DFT results

r2SCAN + T-matrix and Boltzmann transport gives a S atom occupying an O lattice site in rutile SnO2 in P42/mnm, No. 136 (1 × 10²⁰ neutral defects per cubic centimeter) (remark: this method missed its lab check) an in-plane (⊥ c) lattice thermal conductivity at 300 K of 31.1 W m-1 K-1 and a κph(300 K) along c of 46.1 W m-1 K-1.
HSE06 (partly with r2SCAN force constants) + T-matrix and Boltzmann transport gives interstitial Mn in 3C-SiC in F-43m (charge +2, 5 unpaired electrons, no free-carrier scattering) (remark: the same calculation in r2SCAN missed its lab check on dopants that give free carriers; the defect's scattering is probably a little low; leaves out scattering by the defect's spin or reorientation; may not be converged in the phonon mesh; rough, as it's largely extrapolated to long waves) a lattice thermal conductivity (LTC) with 1 × 10^21 defects/cm^3 at T = 300 K of 91.3 W m-1 K-1.
PBEsol (partly with r2SCAN force constants) + T-matrix and Boltzmann transport gives Ru in an interstitial position in wurtzite AlN in P63mc, No. 186 (defects of charge +2 at 1 × 10²⁰ cm⁻³, no scattering by free electrons or holes) (remark: the same calculation in r2SCAN missed its lab check on dopants that give free carriers; the defect's scattering is probably a little low) an in-plane (⊥ c) lattice thermal conductivity at 300 K of 108 W m-1 K-1 and a κph(300 K) along c of 103 W m-1 K-1.
HSE06 (partly with r2SCAN force constants) + T-matrix and Boltzmann transport predicts that Ir on Zn's site in ZnInGaO4 in R3m (ordered model, charge +3, no free-carrier scattering, 1e20 defects/cm³, averaged over directions) (remark: the same calculation in r2SCAN missed its lab check on dopants that give free carriers; the defect's scattering is probably a little low; the real, disordered material conducts heat much less well) has a lattice thermal conductivity κL at 300 K including only the force-constant perturbation of the defect of 17.9 W m-1 K-1.
PBEsol (partly with r2SCAN force constants) + T-matrix and Boltzmann transport predicts that a Ta substitutional in diamond-cubic Ge in Fd-3m, No. 227 (net charge +1, off-centre Ta in the optimised geometry, akin to an interstitial with an adjacent vacancy, scattering by mobile carriers omitted) (remark: the same calculation in r2SCAN missed its lab check on dopants that give free carriers; from a small supercell, whose images affect the defect strongly; the host's gap nearly or wholly closes in this functional; the force constants are rough; sensitive to a small gap between the defect's levels) has a phonon thermal conductivity at 300 K and a defect density of 1 × 10¹⁷ cm⁻³ of 49.7 W m-1 K-1, a phonon thermal conductivity at 300 K and a defect density of 1 × 10¹⁸ cm⁻³ of 48.0 W m-1 K-1, a lattice thermal conductivity at 300 K for a defect concentration of 1 × 10¹⁹ cm⁻³ of 38.7 W m-1 K-1 and a κ_latt(300 K) at a defect concentration of 1×10²⁰ cm⁻³ of 19.3 W m-1 K-1.
r2SCAN + T-matrix and Boltzmann transport gives an O atom occupying a Sb lattice site in cubic GaSb (off-centre O configuration with q = -1, phonon–electron scattering omitted) (remark: this method missed its lab check on dopants that give free carriers; the defect's scattering is probably a little low) a phonon thermal conductivity at 300 K and a defect density of 1 × 10¹⁷ cm⁻³ of 36.1 W m-1 K-1, a phonon thermal conductivity at 300 K and a defect density of 1 × 10¹⁸ cm⁻³ of 34.8 W m-1 K-1, a lattice thermal conductivity at 300 K for a defect concentration of 1 × 10¹⁹ cm⁻³ of 27.0 W m-1 K-1, a κ_latt(300 K) at a defect concentration of 1×10²⁰ cm⁻³ of 12.2 W m-1 K-1 and a lattice thermal conductivity (LTC) with 1 × 10^21 defects/cm^3 at T = 300 K of 3.90 W m-1 K-1.
PBEsol (partly with r2SCAN force constants) + T-matrix and Boltzmann transport predicts that Zn in an interstitial position in α-GaN (charge state 0, defect concentration 1×10²⁰ cm⁻³, orientational average) (remark: the same calculation in r2SCAN missed its lab check) has a kL (T = 300 K, boundary scattering length 20 nm) of 14.0 W m-1 K-1, a kL (T = 300 K, boundary scattering length 100 nm) of 27.8 W m-1 K-1 and a kL (T = 300 K, boundary scattering length 1000 nm) of 50.5 W m-1 K-1.
r2SCAN + T-matrix and Boltzmann transport gives Zr on Mg's site in MgO in Fm-3m (charge +1, 1 unpaired electron, no free-carrier scattering, 1e20 defects/cm³) (remark: this method missed its lab check on dopants that give free carriers; leaves out scattering by the defect's spin or reorientation) a lattice thermal conductivity κL at 300 K in the mass-only approximation for defect scattering of 44.5 W m-1 K-1.
r2SCAN + T-matrix and Boltzmann transport gives Mg on Zn's site in ZnTe in F-43m (neutral, 1e20 defects/cm³) (remark: this method missed its lab check; the change in the bonds probably reaches beyond the atoms calculated) a kL (T = 300 K, boundary scattering length 20 nm) of 2.91 W m-1 K-1, a kL (T = 300 K, boundary scattering length 100 nm) of 6.12 W m-1 K-1 and a kL (T = 300 K, boundary scattering length 1000 nm) of 11.8 W m-1 K-1.
r2SCAN + T-matrix and Boltzmann transport predicts that a P atom occupying an O lattice site in corundum-type Ga2O3 (charge state +5, off-site P (interstitial–vacancy-like), free-carrier scattering neglected, defect concentration 1×10²⁰ cm⁻³, directionally averaged) (remark: this method missed its lab check on dopants that give free carriers) has a lattice thermal conductivity κL at 300 K in the mass-only approximation for defect scattering of 16.3 W m-1 K-1.
PBEsol (partly with r2SCAN force constants) + T-matrix and Boltzmann transport gives a Cr atom occupying an Al lattice site in sapphire (Al2O3) (q = -1, S = 4/2, n_def = 1×10²⁰ cm⁻³, without phonon–carrier scattering, orientational average) (remark: the same calculation in r2SCAN missed its lab check on dopants that give free carriers; the defect's scattering is probably a little low; leaves out scattering by the defect's spin or reorientation; sensitive to a small gap between the defect's levels) a lattice thermal conductivity κL at 300 K including only the force-constant perturbation of the defect of 30.9 W m-1 K-1.
r2SCAN + T-matrix and Boltzmann transport predicts that a C atom occupying a Be lattice site in α-BeO (charge state -2, off-site C (interstitial–vacancy-like), free-carrier scattering neglected, defect concentration 1×10²⁰ cm⁻³, directionally averaged) (remark: this method missed its lab check on dopants that give free carriers; the defect's scattering is probably a little low) has a lattice thermal conductivity κL at 300 K including only the force-constant perturbation of the defect of 122 W m-1 K-1.